First-principles data

With a mean-field microkinetic model on optB88-vdW//rev-vdW-DF2 (worse than guessing on published processes), we obtain for thermal ALD of TiAl on Al-terminated γ-TiAl(110) from Ti(CH3)Cl3, then Al(C2H5)3 (doses: 10 Pa for 2 s then 100 Pa for 10 s, with 5 s purges) (remark: this model missed its lab check; growth from the precursor alone may be false; the model has no sink for the precursor's carbon, so any that stays limits growth; saturation is unsure, as dense layers rebuild the surface; no growth of TiAl, with solid TiC favoured; that may be false, as this functional puts deposition too far uphill; not yet steady) a net growth per cycle (GPC) of Al at 100 °C of 0.00 atoms/nm² and a net growth per cycle (GPC) of Ti at 100 °C of 0.021 atoms/nm².
Calculations on thermal ALD of RuAl on Al-terminated RuAl(100) from Ru(tmm)(CO)3, then Al(CH3)3, then H2 (doses: 10 Pa for 2 s then 100 Pa for 10 s then 100 Pa for 10 s, with 5 s purges, tmm: trimethylenemethane) with a mean-field microkinetic model on RPBE//rev-vdW-DF2 (worse than guessing on published processes) (remark: this model missed its lab check; growth from the precursor alone may be false; the model has no sink for the precursor's carbon, so any that stays limits growth; no growth of RuAl; that may be false, as this functional puts deposition too far uphill) yield a net growth per cycle (GPC) of Al at 100 °C of 0.00 atoms/nm² and a net growth per cycle (GPC) of Ru at 100 °C of 0.00 atoms/nm².
Calculations on thermal ALD of Al3Ti on Al-terminated Al3Ti(110) from Ti(N(CH3)2)2Cl2, then AlH(CH3)2 (doses: 10 Pa for 2 s then 100 Pa for 10 s, with 5 s purges) with a mean-field microkinetic model on optB88-vdW//rev-vdW-DF2 (worse than guessing on published processes) (remark: this model missed its lab check; growth from the precursor alone may be false; the model has no sink for the precursor's carbon, so any that stays limits growth; saturation is unsure, as dense layers rebuild the surface; the cycles deposit an excess of the co-reactant's metal, with solid AlN favoured; the co-reactant alone keeps depositing its own metal) yield a net growth per cycle (GPC) of Al at 300 °C of 290000 atoms/nm² and a net growth per cycle (GPC) of Ti at 300 °C of 0.030 atoms/nm².
Calculations on thermally activated (plasma-free) ALD of RhAl on RhAl(110) exposing both Al and Rh, exposures in the order RhF₆, Al(CH₃)₂Cl, H₂ (doses: 10 Pa for 2 s then 100 Pa for 10 s then 100 Pa for 10 s, with 5 s purges) with a mean-field microkinetic model on RPBE//rev-vdW-DF2 (worse than guessing on published processes) (remark: this model missed its lab check; saturation is unsure, as dense layers rebuild the surface; self-limited growth, off the film's composition) yield a net growth per cycle (GPC) of Al at 200 °C of 0.019 atoms/nm² and a net growth per cycle (GPC) of Rh at 200 °C of 2.8 atoms/nm².
With a mean-field microkinetic model on rev-vdW-DF2 (worse than guessing on published processes), we obtain for thermal ALD, film: Al₃Ta, starting surface: Al₃Ta(110), Al-terminated, pulse sequence: TaBr₅, Al(CH₃)₂Cl, H₂ (doses: 10 Pa for 2 s then 100 Pa for 10 s then 100 Pa for 10 s, with 5 s purges) (remark: this model missed its lab check; saturation is unsure, as dense layers rebuild the surface; no growth of Al3Ta, with solid TaC favoured; that may be false, as this functional puts deposition too far uphill; a gap in growth may be false, as a full layer can jam in the model) a net growth per cycle (GPC) of Al at 200 °C of 0.00 atoms/nm² and a net growth per cycle (GPC) of Ta at 200 °C of 0.00 atoms/nm².
With a mean-field microkinetic model on r²SCAN+rVV10//rev-vdW-DF2 (worse than guessing on published processes), we obtain for thermal ALD of CuAl2 on Al-terminated θ-CuAl2(001) from Cu(acac)2, then AlH(CH3)2 (doses: 10 Pa for 2 s then 100 Pa for 10 s, with 5 s purges, acac: acetylacetonate) (remark: this model missed its lab check; the precursor already loosens a ligand as it lands; the model has no sink for the precursor's carbon, so any that stays limits growth; saturation is unsure, as dense layers rebuild the surface; the cycles deposit an excess of the co-reactant's metal, with solid Al2O3 favoured; the co-reactant alone keeps depositing its own metal) a net growth per cycle (GPC) of Al at 200 °C of 1700 atoms/nm², a net growth per cycle (GPC) of Cu at 200 °C of 0.028 atoms/nm², a net growth per cycle (GPC) of Al at 300 °C of 51000 atoms/nm² and a net growth per cycle (GPC) of Cu at 300 °C of 0.00 atoms/nm².
With a mean-field microkinetic model on optB88-vdW//rev-vdW-DF2 (worse than guessing on published processes), we obtain for thermal ALD of CoAl on Al/Co-terminated CoAl(110) from Co(EtCp)2, then Al(N(CH3)2)3, then H2 (doses: 10 Pa for 2 s then 100 Pa for 10 s then 100 Pa for 10 s, with 5 s purges) (remark: this model missed its lab check; the model has no sink for the precursor's carbon, so any that stays limits growth; no growth of CoAl, with solid AlN favoured; that may be false, as this functional puts deposition too far uphill; not yet steady) a net growth per cycle (GPC) of Al at 100 °C of 0.012 atoms/nm², a net growth per cycle (GPC) of Co at 100 °C of 0.0063 atoms/nm², a net growth per cycle (GPC) of Al at 200 °C of 0.0060 atoms/nm² and a net growth per cycle (GPC) of Co at 200 °C of 0.00 atoms/nm².
Calculations on thermal ALD of Al3Sc on Al/Sc-terminated Al3Sc(111) from Sc(acac)3, then Al(N(CH3)2)3, then H2 (doses: 10 Pa for 2 s then 100 Pa for 10 s then 100 Pa for 10 s, with 5 s purges, acac: acetylacetonate) with a mean-field microkinetic model on rev-vdW-DF2 (worse than guessing on published processes) (remark: this model missed its lab check; the model has no sink for the precursor's carbon, so any that stays limits growth; saturation is unsure, as dense layers rebuild the surface; no growth of Al3Sc, with solid AlN favoured; that may be false, as this functional puts deposition too far uphill) yield a net growth per cycle (GPC) of Al at 200 °C of 0.00 atoms/nm² and a net growth per cycle (GPC) of Sc at 200 °C of 0.00 atoms/nm².
Calculations on the IrAl film grown by thermal ALD from sequential Ir(CH₂CHCH₂)(CO)₃ and Al(C₂H₅)₃ exposures, in that order, on Al/Ir-terminated IrAl(110) (doses: 10 Pa for 2 s then 100 Pa for 10 s, with 5 s purges) with a mean-field microkinetic model on r²SCAN+rVV10//rev-vdW-DF2 (worse than guessing on published processes) (remark: this model missed its lab check; growth from the precursor alone may be false; the model has no sink for the precursor's carbon, so any that stays limits growth; no growth of IrAl, with solid C favoured; that may be false, as this functional puts deposition too far uphill) yield a net growth per cycle (GPC) of Al at 100 °C of 0.00 atoms/nm², a net growth per cycle (GPC) of Ir at 100 °C of 0.00 atoms/nm², a net growth per cycle (GPC) of Al at 200 °C of 0.00 atoms/nm², a net growth per cycle (GPC) of Ir at 200 °C of 0.00 atoms/nm², a net growth per cycle (GPC) of Al at 300 °C of 0.11 atoms/nm² and a net growth per cycle (GPC) of Ir at 300 °C of 0.14 atoms/nm².
With a mean-field microkinetic model on rev-vdW-DF2 (worse than guessing on published processes), we obtain for thermal ALD of NiAl on Al/Ni-terminated NiAl(110) from NiCl2, then AlCl3, then H2 (doses: 10 Pa for 2 s then 100 Pa for 10 s then 100 Pa for 10 s, with 5 s purges) (remark: this model missed its lab check; growth from the precursor alone may be false; self-limited growth, off the film's composition; not yet steady; growth may be false, as a reactant would probably just condense) a net growth per cycle (GPC) of Al at 100 °C of 0.00 atoms/nm² and a net growth per cycle (GPC) of Ni at 100 °C of 0.45 atoms/nm².